{"compound": "SiGe3O8", "space_group": "P2", "method": "SevenNet-0+D3(BJ) (machine-learned potential)", "V/N [A^3/atom]": 8.9}